Simulation summary

Compound	Space group	Functional	Enthalpy of mixing ΔH_mix from the Pnnm end members PtSi2 and PdSi2 [meV atom⁻¹]
Pt3PdSi8	C2/m, no. 12	r2SCAN meta-GGA	-0.080